{"formula": "ThIr3B2", "sg": "P6/mmm", "xc": "r2SCAN, with independent particles", "k (film, λ = 193 nm)": 1.99, "n (film, λ = 193 nm)": 2.40, "thickness giving an optical density (OD) of 3 at a wavelength of 193 nm [nm]": 52}
{"formula": "Ge₄SiO₄Se₆", "sg": "I-4", "xc": "r2SCAN with the gap of HSE06, with independent particles", "k (film, λ = 193 nm)": 0.96, "n (film, λ = 193 nm)": 2.25}
{"formula": "Mn3GaO6", "sg": "Ia-3", "xc": "r2SCAN with the gap of HSE06, with independent particles", "k (film, λ = 193 nm)": 1.09, "n (film, λ = 193 nm)": 2.51}
{"formula": "Rb₈Ge₄Sb₄O₃S₁₃I₄", "sg": "P1", "xc": "r2SCAN+rVV10 with the gap of HSE06, with independent particles", "k (film, λ = 193 nm)": 1.19, "n (film, λ = 193 nm)": 2.28}
{"formula": "WCo₆Ga", "sg": "Fm-3m", "xc": "r2SCAN, with independent particles", "k (film, λ = 193 nm)": 2.09, "n (film, λ = 193 nm)": 1.50, "thickness giving an optical density (OD) of 3 at a wavelength of 193 nm [nm]": 52}
{"formula": "BaSrRuH₆", "sg": "F-43m", "xc": "r2SCAN with the gap of HSE06, with independent particles", "k (film, λ = 193 nm)": 1.19, "n (film, λ = 193 nm)": 2.67}
{"formula": "Ni₂MnS₃", "sg": "P6₃/mmc", "xc": "r2SCAN with the gap of HSE06, with independent particles", "k (film, λ = 193 nm)": 1.41, "n (film, λ = 193 nm)": 2.39}
{"formula": "Sb₄O₅Cl₂", "sg": "P2₁/c", "xc": "r2SCAN+rVV10 with the gap of HSE06, with independent particles", "k (film, λ = 193 nm)": 1.47, "n (film, λ = 193 nm)": 2.24}
{"formula": "Li₄Sr₃Ge₂N₆", "sg": "C2/m", "xc": "r2SCAN with the gap of HSE06, with independent particles", "k (film, λ = 193 nm)": 1.16, "n (film, λ = 193 nm)": 2.31}
{"formula": "BaFe₂OS₂", "sg": "Pmmn", "xc": "r2SCAN with the gap of HSE06, with independent particles", "k (film, λ = 193 nm)": 0.73, "n (film, λ = 193 nm)": 2.14}
{"formula": "TiTa₂B₃", "sg": "Cmcm", "xc": "r2SCAN+D4, with independent particles", "k (film, λ = 193 nm)": 2.14, "n (film, λ = 193 nm)": 2.05}
{"formula": "NiIr₂S₄", "sg": "Fd-3m", "xc": "r2SCAN, with independent particles", "k (film, λ = 193 nm)": 1.68, "n (film, λ = 193 nm)": 2.46}
{"formula": "Ni₃WO₆", "sg": "R3", "xc": "r2SCAN+U with the gap of HSE06, with independent particles", "k (film, λ = 193 nm)": 1.14, "n (film, λ = 193 nm)": 2.13}
{"formula": "Ge₃SiH₄", "sg": "P3m1", "xc": "r2SCAN+rVV10 with the gap of HSE06, with independent particles", "k (film, λ = 193 nm)": 1.36, "n (film, λ = 193 nm)": 1.91}
{"formula": "MgPdF6", "sg": "R-3", "xc": "r2SCAN with the gap of HSE06, with independent particles", "k (film, λ = 193 nm)": 0.96, "n (film, λ = 193 nm)": 2.07}
{"formula": "InSb₃O₆", "sg": "I-42m", "xc": "r2SCAN+rVV10 with the gap of HSE06, with independent particles", "k (film, λ = 193 nm)": 1.26, "n (film, λ = 193 nm)": 2.36}
{"formula": "Al₅Se₈", "sg": "R-3m", "xc": "r2SCAN+rVV10, with independent particles", "k (film, λ = 193 nm)": 2.25, "n (film, λ = 193 nm)": 2.69, "thickness giving an optical density (OD) of 3 at a wavelength of 193 nm [nm]": 45}
{"formula": "Ta₅Se₈", "sg": "R3m", "xc": "r2SCAN+rVV10 with the gap of HSE06, with independent particles", "k (film, λ = 193 nm)": 2.17, "n (film, λ = 193 nm)": 2.28, "thickness giving an optical density (OD) of 3 at a wavelength of 193 nm [nm]": 48}
{"formula": "MgSb2O4", "sg": "P42/mbc", "xc": "r2SCAN+rVV10 with the gap of HSE06, with independent particles", "k (film, λ = 193 nm)": 1.11, "n (film, λ = 193 nm)": 1.95}
{"formula": "TlGa₃Al₄I₁₆", "sg": "P1", "xc": "r2SCAN with the gap of HSE06, with independent particles", "k (film, λ = 193 nm)": 1.18, "n (film, λ = 193 nm)": 2.18}
{"formula": "Dy₂Ni₃P₃O", "sg": "P4/nmm", "xc": "r2SCAN, with independent particles", "k (film, λ = 193 nm)": 1.32, "n (film, λ = 193 nm)": 2.24}
{"formula": "Nd₂WO₆", "sg": "P2₁2₁2₁", "xc": "r2SCAN+U with the gap of HSE06, with independent particles", "k (film, λ = 193 nm)": 1.28, "n (film, λ = 193 nm)": 2.15}
{"formula": "La₉BiP₆S₂", "sg": "R-3", "xc": "r2SCAN, with independent particles", "k (film, λ = 193 nm)": 2.03, "n (film, λ = 193 nm)": 2.07, "thickness giving an optical density (OD) of 3 at a wavelength of 193 nm [nm]": 52}
{"formula": "DyScHg₂", "sg": "Fm-3m", "xc": "r2SCAN, with independent particles", "k (film, λ = 193 nm)": 1.80, "n (film, λ = 193 nm)": 0.96, "thickness giving an optical density (OD) of 3 at a wavelength of 193 nm [nm]": 63}
{"formula": "RuBe3", "sg": "P21/c", "xc": "r2SCAN with the gap of HSE06, with independent particles", "k (film, λ = 193 nm)": 2.27, "n (film, λ = 193 nm)": 1.78, "thickness giving an optical density (OD) of 3 at a wavelength of 193 nm [nm]": 47}
{"formula": "γ-Sn₃N₄", "xc": "r2SCAN with the gap of HSE06, with independent particles", "k (film, λ = 193 nm)": 0.96, "n (film, λ = 193 nm)": 2.88}
{"formula": "BiScCl6", "sg": "P-31c", "xc": "r2SCAN with the gap of HSE06, with independent particles", "k (film, λ = 193 nm)": 1.25, "n (film, λ = 193 nm)": 2.15}
{"formula": "Y₂SnS₄", "sg": "R-3m", "xc": "r2SCAN with the gap of HSE06, with independent particles", "k (film, λ = 193 nm)": 2.06, "n (film, λ = 193 nm)": 1.43}
{"formula": "La2O2Te", "sg": "I4/mmm", "xc": "r2SCAN+rVV10 with the gap of HSE06, with independent particles", "k (film, λ = 193 nm)": 1.26, "n (film, λ = 193 nm)": 2.39}
{"formula": "W₂Mn₃Si", "sg": "P6₃/mmc", "xc": "r2SCAN, with independent particles", "k (film, λ = 193 nm)": 2.41, "n (film, λ = 193 nm)": 1.51, "thickness giving an optical density (OD) of 3 at a wavelength of 193 nm [nm]": 45}
{"formula": "MgAu₂O₄", "sg": "I4₁/a", "xc": "r2SCAN with the gap of HSE06, with independent particles", "k (film, λ = 193 nm)": 1.38, "n (film, λ = 193 nm)": 2.02}
{"formula": "FeIr₅", "sg": "Cmmm", "xc": "r2SCAN, with independent particles", "k (film, λ = 193 nm)": 2.00, "n (film, λ = 193 nm)": 0.98}